Calculated properties

Crystal & Space group & Case & Method & Remark & Surface energy [J/m2] & expt. \\
\hline
rock-salt scandium(III) nitride(001) & Fm3̄m, no. 225 & 6.8 Å thick film & PET-OMat-S (machine-learned potential) & - & 1.17 & - \\
Cd₃SeTe₂(100) & I4̄m2, no. 119 & 9.0 Å thick film & MACE-MPA-0 (machine-learned potential) & - & 0.18 & - \\
BaCaF4 & R-3m & (11-20) surface, 4.2 Å film & PW91 & doubtful: it includes the strain energy of another functional's geometry & 0.44 & - \\
PdNiGeSi(010) & Pmn2₁, no. 31 & 11.1 Å thick film & LDA & - & 1.74 & - \\
Cd₂ZnTe₃(010) & Imm2, no. 44 & 13.5 Å thick film & PBEsol & - & 0.28 & - \\
CoNiB₂(110) & Amm2, no. 38 & 4.1 Å thick film & PBE & doubtful: it includes the strain energy of another functional's geometry & 1.74 & - \\
LiVOS(112̄0) & R3m, no. 160 & 7.4 Å thick film & PBEsol & doubtful: the cells may differ in a second way, such as a distortion that only some of them made, so their differences needn't come from the stated change & 0.47 & - \\
quicksilver (Hg) & P6/mmm, no. 191 & (112̄0) surface, 14.0 Å thick film & PBEsol & doubtful: it includes the strain energy of another functional's geometry & 0.38 & - \\
Si2CGe & P3m1 & (11-20) surface, 3.4 Å film & PBE+D3(BJ) & doubtful: it includes the strain energy of another functional's geometry & 0.59 & - \\
ordered Ba₀.₅Sr₀.₅ZrO₃(100) & I4̄2m, no. 121 & 11.8 Å thick film & PBE & - & 1.01 & - \\
lanthanum hexaboride (LaB₆) & Pm3̄m, no. 221 & (111) surface, 7.2 Å thick film & LDA & doubtful: it includes the strain energy of another functional's geometry & 1.96 & - \\
ordered Hf₀.₅Ti₀.₅C(110) & P4/mmm, no. 123 & 6.7 Å thick film & rev-vdW-DF2 & doubtful: it includes the strain energy of another functional's geometry & 1.99 & - \\
titanium monosulphide (TiS) & P6̄m2, no. 187 & (112̄0) surface, 8.2 Å thick film & LDA & - & 2.22 & - \\
diiron trioxide (Fe₂O₃) & R3̄c, no. 167 & (0001) surface, 8.9 Å thick film & PBE & - & 1.06 & Fe2O3 (haematite, R-3c): mean surface energy = 1.357 J/m² (surface free energy in vacuo) \\
TiCuAl₄(010) & Amm2, no. 38 & 5.9 Å thick film & EAM (force field) & - & 1.12 & - \\
W₂MoSi₆(110) & I4/mmm, no. 139 & 9.1 Å thick film & PBEsol & - & 2.50 & - \\